Calculated properties

According to r2SCAN+rVV10, Ba3Ce2UP6 [C2/m, No. 12] has a 5f orbital population per U atom (occupied states) of 2.7, a uranium 5f band centre (filled states only, Fermi level at zero) of -0.94 eV, a 3p orbital population per P atom (occupied states) of 4.1 and a phosphorus 3p band centre (filled states only, Fermi level at zero) of -1.70 eV.
At the DFT (r2SCAN) level, V4P3 [Cmcm, No. 63] shows a 3d orbital population per V atom (occupied states) of 4.1, a vanadium 3d band centre (filled states only, Fermi level at zero) of -2.38 eV, a 3p orbital population per P atom (occupied states) of 3.7 and a phosphorus 3p band centre (filled states only, Fermi level at zero) of -4.58 eV.
According to DFT (r2SCAN), HfTi2ZnN [P4/mmm, No. 123] has a 5d orbital population per Hf atom (occupied states) of 3.2, a hafnium 5d band centre (filled states only, Fermi level at zero) of -2.45 eV, a 3d orbital population per Ti atom (occupied states) of 2.9, a titanium 3d band centre (filled states only, Fermi level at zero) of -1.95 eV, a 3d orbital population per Zn atom (occupied states) of 9.9 and a zinc 3d band centre (filled states only, Fermi level at zero) of -7.24 eV.
At the DFT (r2SCAN) level, La2Rh3AgSn4 [P-4m2, No. 115] shows a 5d orbital population per La atom (occupied states) of 2.1, a lanthanum 5d band centre (filled states only, Fermi level at zero) of -2.16 eV, a 4f orbital population per La atom (occupied states) of 0.2, a lanthanum 4f band centre (filled states only, Fermi level at zero) of -1.54 eV, a 4d orbital population per Rh atom (occupied states) of 8.5 and a rhodium 4d band centre (filled states only, Fermi level at zero) of -2.23 eV.
According to r2SCAN+rVV10, AgSnSbTe3 [P21/m, No. 11] has a 4d orbital population per Ag atom (occupied states) of 9.9, a centre of gravity of the occupied Ag 4d states with respect to the top of the valence band of -4.46 eV, a 5s orbital population per Sn atom (occupied states) of 1.9, a centre of gravity of the occupied Sn 5s states with respect to the top of the valence band of -6.27 eV, a 5p orbital population per Sn atom (occupied states) of 1.9 and a 5s orbital population per Sb atom (occupied states) of 1.9.
At the DFT (r2SCAN) level, Pt6Cu5Ge [Cmmm] shows a 4p orbital population per Ge atom (occupied states) of 2.8 and a germanium 4p band centre (filled states only, Fermi level at zero) of -5.29 eV.
At the DFT (r2SCAN) level, Mn3Al2Ge [Cmmm] shows a 4p orbital population per Ge atom (occupied states) of 3.2 and a germanium 4p band centre (filled states only, Fermi level at zero) of -4.37 eV.
According to r2SCAN+rVV10, C10H17N3O4 [P21, No. 4] has a 2p orbital population per C atom (occupied states) of 2.6, a centre of gravity of the occupied C 2p states with respect to the top of the valence band of -4.83 eV, a 1s orbital population per H atom (occupied states) of 0.6, a centre of gravity of the occupied H 1s states with respect to the top of the valence band of -5.44 eV, a 2p orbital population per O atom (occupied states) of 4.8 and a centre of gravity of the occupied O 2p states with respect to the top of the valence band of -2.98 eV.
According to DFT (r2SCAN), Ba3PdIn3Sn2 [P-62m] has a 5p orbital population per In atom (occupied states) of 2.2, an indium 5p band centre (filled states only, Fermi level at zero) of -2.40 eV, a 5s orbital population per Sn atom (occupied states) of 1.6, a tin 5s band centre (filled states only, Fermi level at zero) of -6.77 eV, a 5p orbital population per Sn atom (occupied states) of 3.4 and a tin 5p band centre (filled states only, Fermi level at zero) of -1.47 eV.
According to r2SCAN+rVV10, C12H12F8I2N2 [P21/c, No. 14] has a 2p orbital population per C atom (occupied states) of 2.5, a centre of gravity of the occupied C 2p states with respect to the top of the valence band of -4.68 eV, a 1s orbital population per H atom (occupied states) of 0.7, a centre of gravity of the occupied H 1s states with respect to the top of the valence band of -4.12 eV, a 2p orbital population per N atom (occupied states) of 3.6 and a centre of gravity of the occupied N 2p states with respect to the top of the valence band of -2.41 eV.
At the DFT (r2SCAN) level, usovite (Ba2CaMgAl2F14) shows a 5p orbital population per Ba atom (occupied states) of 5.9, a centre of gravity of the occupied Ba 5p states with respect to the top of the valence band of -8.54 eV, a 3p orbital population per Al atom (occupied states) of 0.5, a centre of gravity of the occupied Al 3p states with respect to the top of the valence band of -3.11 eV, a 2p orbital population per F atom (occupied states) of 5.8 and a centre of gravity of the occupied F 2p states with respect to the top of the valence band of -1.61 eV.
At the DFT (r2SCAN) level, Zr2Ti2BiAs [I4mm] shows a 4d orbital population per Zr atom (occupied states) of 3.2, a zirconium 4d band centre (filled states only, Fermi level at zero) of -2.18 eV, a 3d orbital population per Ti atom (occupied states) of 3.0, a titanium 3d band centre (filled states only, Fermi level at zero) of -1.48 eV, a 6s orbital population per Bi atom (occupied states) of 1.5 and a bismuth 6s band centre (filled states only, Fermi level at zero) of -12.17 eV.
According to DFT (r2SCAN), Nb5Ru6Sn [Immm, No. 71] has a 5p orbital population per Sn atom (occupied states) of 2.7 and a tin 5p band centre (filled states only, Fermi level at zero) of -4.40 eV.
According to DFT (r2SCAN), La2Pt6AlB [I4mm, No. 107] has a 5d orbital population per La atom (occupied states) of 2.0, a lanthanum 5d band centre (filled states only, Fermi level at zero) of -3.56 eV, a 4f orbital population per La atom (occupied states) of 0.2, a lanthanum 4f band centre (filled states only, Fermi level at zero) of -2.56 eV, a 5d orbital population per Pt atom (occupied states) of 9.0 and a platinum 5d band centre (filled states only, Fermi level at zero) of -3.59 eV.
According to DFT (r2SCAN), Nb2Ru3Sn [Cmmm] has a 4d orbital population per Nb atom (occupied states) of 4.0, a niobium 4d band centre (filled states only, Fermi level at zero) of -3.45 eV, a 4d orbital population per Ru atom (occupied states) of 7.4, a ruthenium 4d band centre (filled states only, Fermi level at zero) of -3.18 eV, a 5s orbital population per Sn atom (occupied states) of 1.2 and a tin 5s band centre (filled states only, Fermi level at zero) of -9.11 eV.
At the DFT (r2SCAN) level, Hf3Ir2Sn3 [P-62m, No. 189] shows a 5d orbital population per Hf atom (occupied states) of 3.1, a hafnium 5d band centre (filled states only, Fermi level at zero) of -3.18 eV, a 5d orbital population per Ir atom (occupied states) of 8.0, an iridium 5d band centre (filled states only, Fermi level at zero) of -3.40 eV, a 5s orbital population per Sn atom (occupied states) of 1.3 and a tin 5s band centre (filled states only, Fermi level at zero) of -8.14 eV.
According to DFT (r2SCAN), Sc3OsAl3Si2 [P-62m, No. 189] has a 3p orbital population per Si atom (occupied states) of 3.2 and a silicon 3p band centre (filled states only, Fermi level at zero) of -3.08 eV.
According to r2SCAN+rVV10, C13H16Cl2N4O4S [P-1] has a 2p orbital population per N atom (occupied states) of 3.6, a centre of gravity of the occupied N 2p states with respect to the top of the valence band of -4.42 eV, a 3p orbital population per S atom (occupied states) of 1.4, a centre of gravity of the occupied S 3p states with respect to the top of the valence band of -7.41 eV, a 3p orbital population per Cl atom (occupied states) of 5.1 and a centre of gravity of the occupied Cl 3p states with respect to the top of the valence band of -3.10 eV.
At the DFT (r2SCAN) level, MgCuSi2As4 [I-4, No. 82] shows a 3d orbital population per Cu atom (occupied states) of 9.7, a copper 3d band centre (filled states only, Fermi level at zero) of -2.50 eV, a 3p orbital population per Si atom (occupied states) of 2.4, a 4s orbital population per As atom (occupied states) of 1.6, an arsenic 4s band centre (filled states only, Fermi level at zero) of -10.79 eV and a 4p orbital population per As atom (occupied states) of 3.9.
According to r2SCAN+rVV10, Mg(BF4)2 [C2/c] has a 2p orbital population per B atom (occupied states) of 0.8, a centre of gravity of the occupied B 2p states with respect to the top of the valence band of -4.29 eV, a 2p orbital population per F atom (occupied states) of 5.6 and a centre of gravity of the occupied F 2p states with respect to the top of the valence band of -2.09 eV.
According to r2SCAN+rVV10, C10H9Br4N3Pt [P21/m, No. 11] has a 1s orbital population per H atom (occupied states) of 0.6, a centre of gravity of the occupied H 1s states with respect to the top of the valence band of -6.21 eV, a 4p orbital population per Br atom (occupied states) of 5.4 and a centre of gravity of the occupied Br 4p states with respect to the top of the valence band of -1.69 eV.
According to r2SCAN+rVV10, Ca2AgSi [R3m, No. 160] has a 4d orbital population per Ag atom (occupied states) of 9.8, a silver 4d band centre (filled states only, Fermi level at zero) of -5.60 eV, a 3p orbital population per Si atom (occupied states) of 4.1 and a silicon 3p band centre (filled states only, Fermi level at zero) of -2.17 eV.
According to r2SCAN+rVV10, Ba4RhCuZn2 [P-6m2, No. 187] has a 3d orbital population per Zn atom (occupied states) of 10 and a zinc 3d band centre (filled states only, Fermi level at zero) of -7.39 eV.
According to DFT (r2SCAN), Pt2AuAl4 [C2/m, No. 12] has a 5d orbital population per Pt atom (occupied states) of 9.1, a platinum 5d band centre (filled states only, Fermi level at zero) of -4.27 eV, a 5d orbital population per Au atom (occupied states) of 9.6, a gold 5d band centre (filled states only, Fermi level at zero) of -5.32 eV, a 3p orbital population per Al atom (occupied states) of 2.0 and an aluminum 3p band centre (filled states only, Fermi level at zero) of -4.00 eV.
At the DFT (r2SCAN) level, Ba2ScZn3Sn4 [P-4m2, No. 115] shows a 5p orbital population per Ba atom (occupied states) of 6.0, a barium 5p band centre (filled states only, Fermi level at zero) of -14.13 eV, a 3d orbital population per Sc atom (occupied states) of 1.8, a scandium 3d band centre (filled states only, Fermi level at zero) of -1.81 eV, a 3d orbital population per Zn atom (occupied states) of 10 and a zinc 3d band centre (filled states only, Fermi level at zero) of -7.78 eV.
According to r2SCAN+U, Ni2Fe3W(PO4)6 [R3, No. 146] has a 3p orbital population per P atom (occupied states) of 1.0, a centre of gravity of the occupied P 3p states with respect to the top of the valence band of -6.17 eV, a 2p orbital population per O atom (occupied states) of 5.1 and a centre of gravity of the occupied O 2p states with respect to the top of the valence band of -3.99 eV.
At the DFT (r2SCAN) level, CaLaGa [P63/mmc, No. 194] shows a 4p orbital population per Ga atom (occupied states) of 2.6 and a gallium 4p band centre (filled states only, Fermi level at zero) of -1.19 eV.
At the DFT (r2SCAN) level, Sr3W2O9 [R-3c, No. 167] shows a 5d orbital population per W atom (occupied states) of 3.1, a centre of gravity of the occupied W 5d states with respect to the top of the valence band of -4.27 eV, a 2p orbital population per O atom (occupied states) of 5.0 and a centre of gravity of the occupied O 2p states with respect to the top of the valence band of -2.28 eV.
At the DFT (r2SCAN) level, GdRu2Ge2 [I4/mmm, No. 139] shows a 5d orbital population per Gd atom (occupied states) of 1.9, a gadolinium 5d band centre (filled states only, Fermi level at zero) of -2.67 eV, a 4f orbital population per Gd atom (occupied states) of 7.1, a gadolinium 4f band centre (filled states only, Fermi level at zero) of -5.43 eV, a 4d orbital population per Ru atom (occupied states) of 7.5 and a ruthenium 4d band centre (filled states only, Fermi level at zero) of -2.22 eV.
At the r2SCAN+U+rVV10 level, TlCrGe2Cl8 [P-3, No. 147] shows a 6s orbital population per Tl atom (occupied states) of 2.0, a centre of gravity of the occupied Tl 6s states with respect to the top of the valence band of -3.24 eV, a 6p orbital population per Tl atom (occupied states) of 0.7, a 3d orbital population per Cr atom (occupied states) of 4.5, a centre of gravity of the occupied Cr 3d states with respect to the top of the valence band of -2.68 eV and a 4s orbital population per Ge atom (occupied states) of 1.9.
According to DFT (r2SCAN), LaScGa3 [Cmcm, No. 63] has a 4s orbital population per Ga atom (occupied states) of 1.0, a gallium 4s band centre (filled states only, Fermi level at zero) of -6.49 eV, a 4p orbital population per Ga atom (occupied states) of 2.4 and a gallium 4p band centre (filled states only, Fermi level at zero) of -2.24 eV.
According to r2SCAN+U, CsCaTiF6 [C2/m, No. 12] has a 5p orbital population per Cs atom (occupied states) of 6.0, a centre of gravity of the occupied Cs 5p states with respect to the top of the valence band of -8.93 eV, a 3d orbital population per Ti atom (occupied states) of 2.0, a centre of gravity of the occupied Ti 3d states with respect to the top of the valence band of -3.74 eV, a 2p orbital population per F atom (occupied states) of 5.7 and a centre of gravity of the occupied F 2p states with respect to the top of the valence band of -5.56 eV.